Calculated properties

Calculations on monoclinic Y3Ni2Ge4 (space group No. 12) with DFT (r2SCAN) yield an electron occupation of the 4p subshell per germanium atom of 3.0 and a centroid of the occupied Ge 4p PDOS (EF = 0) of -3.05 eV.
Calculations on tetragonal Sr2Sc2Bi2As (space group No. 139) with r2SCAN+rVV10 yield an electron occupation of the 4s subshell per arsenic atom of 1.6, a centroid of the occupied As 4s PDOS (EF = 0) of -11.88 eV, an electron occupation of the 4p subshell per arsenic atom of 4.3 and a centroid of the occupied As 4p PDOS (EF = 0) of -3.86 eV.
With r2SCAN+U, we obtain for CrTaO4 (space group Cmmm) an electron occupation of the 3d subshell per chromium atom of 4.0, an occupied Cr 3d band centre relative to the VBM of -2.52 eV, an electron occupation of the 5d subshell per tantalum atom of 2.3, an occupied Ta 5d band centre relative to the VBM of -5.30 eV, an electron occupation of the 2p subshell per oxygen atom of 4.9 and an occupied O 2p band centre relative to the VBM of -3.91 eV.
Calculations on trigonal CsRbB2Cl8 (space group No. 147) with r2SCAN+rVV10 yield an electron occupation of the 5p subshell per cesium atom of 6.0, an occupied Cs 5p band centre relative to the VBM of -5.82 eV, an electron occupation of the 4p subshell per rubidium atom of 6.0, an occupied Rb 4p band centre relative to the VBM of -8.58 eV, an electron occupation of the 2p subshell per boron atom of 2.1 and an electron occupation of the 3p subshell per chlorine atom of 5.3.
With DFT (r2SCAN), we obtain for orthorhombic Ca2MgIn (space group No. 63) an electron occupation of the 5s subshell per indium atom of 1.7, a centroid of the occupied In 5s PDOS (EF = 0) of -5.46 eV, an electron occupation of the 5p subshell per indium atom of 3.7 and a centroid of the occupied In 5p PDOS (EF = 0) of -1.57 eV.
Calculations on orthorhombic RbVO3 (space group No. 57) with DFT (r2SCAN) yield an electron occupation of the 4p subshell per rubidium atom of 6.0, an occupied Rb 4p band centre relative to the VBM of -8.25 eV, an electron occupation of the 3d subshell per vanadium atom of 3.0, an occupied V 3d band centre relative to the VBM of -2.73 eV, an electron occupation of the 2p subshell per oxygen atom of 4.8 and an occupied O 2p band centre relative to the VBM of -1.74 eV.
With DFT (r2SCAN), we obtain for monoclinic Eu2Ta2O7Cl2 (space group No. 12) an electron occupation of the 5d subshell per europium atom of 1.1, an occupied Eu 5d band centre relative to the VBM of -2.61 eV, an electron occupation of the 4f subshell per europium atom of 6.2, an occupied Eu 4f band centre relative to the VBM of -1.00 eV, an electron occupation of the 5d subshell per tantalum atom of 2.3 and an occupied Ta 5d band centre relative to the VBM of -3.93 eV.
Calculations on monoclinic Ni3GeP (space group No. 8) with DFT (r2SCAN) yield an electron occupation of the 3p subshell per phosphorus atom of 3.7 and a centroid of the occupied P 3p PDOS (EF = 0) of -5.40 eV.
With r2SCAN+U+rVV10, we obtain for monoclinic C2H9MnNO7P2 (space group No. 9) an electron occupation of the 2p subshell per carbon atom of 3.2, an occupied C 2p band centre relative to the VBM of -5.97 eV, an electron occupation of the 3p subshell per phosphorus atom of 1.2, an occupied P 3p band centre relative to the VBM of -6.08 eV, an electron occupation of the 2p subshell per oxygen atom of 5.1 and an occupied O 2p band centre relative to the VBM of -4.04 eV.
Calculations on monoclinic InSbSeS2 (space group No. 11) with r2SCAN+rVV10 yield an electron occupation of the 5s subshell per indium atom of 1.0, an occupied In 5s band centre relative to the VBM of -6.11 eV, an electron occupation of the 5p subshell per indium atom of 1.5, an electron occupation of the 5s subshell per antimony atom of 1.9, an occupied Sb 5s band centre relative to the VBM of -8.15 eV and an electron occupation of the 5p subshell per antimony atom of 2.4.
Calculations on tetragonal Nb2CoPt (space group No. 123) with DFT (r2SCAN) yield an electron occupation of the 4d subshell per niobium atom of 4.3, a centroid of the occupied Nb 4d PDOS (EF = 0) of -2.43 eV, an electron occupation of the 3d subshell per cobalt atom of 7.7, a centroid of the occupied Co 3d PDOS (EF = 0) of -2.07 eV, an electron occupation of the 5d subshell per platinum atom of 8.8 and a centroid of the occupied Pt 5d PDOS (EF = 0) of -4.24 eV.
With DFT (r2SCAN), we obtain for cubic Sc4Ru7Si6 (space group No. 229) an electron occupation of the 3d subshell per scandium atom of 1.8, a centroid of the occupied Sc 3d PDOS (EF = 0) of -2.36 eV, an electron occupation of the 4d subshell per ruthenium atom of 7.5, a centroid of the occupied Ru 4d PDOS (EF = 0) of -2.43 eV, an electron occupation of the 3p subshell per silicon atom of 2.8 and a centroid of the occupied Si 3p PDOS (EF = 0) of -3.31 eV.
Calculations on monoclinic AgFeMo2O8 (space group No. 15) with r2SCAN+U yield an electron occupation of the 2p subshell per oxygen atom of 4.8 and an occupied O 2p band centre relative to the VBM of -3.17 eV.
With r2SCAN+U, we obtain for triclinic KCrAs2O7 (space group No. 2) an electron occupation of the 3p subshell per potassium atom of 6.0, an occupied K 3p band centre relative to the VBM of -11.91 eV, an electron occupation of the 3d subshell per chromium atom of 4.0, an occupied Cr 3d band centre relative to the VBM of -1.88 eV, an electron occupation of the 4s subshell per arsenic atom of 0.5 and an occupied As 4s band centre relative to the VBM of -9.32 eV.
With r2SCAN+rVV10, we obtain for tetragonal Sr2Eu2P2O (space group No. 139) an electron occupation of the 2p subshell per oxygen atom of 4.9 and a centroid of the occupied O 2p PDOS (EF = 0) of -5.18 eV.
Calculations on tetragonal NdTeF (space group No. 129) with DFT (r2SCAN) yield an electron occupation of the 2p subshell per fluorine atom of 5.6 and an occupied F 2p band centre relative to the VBM of -6.67 eV.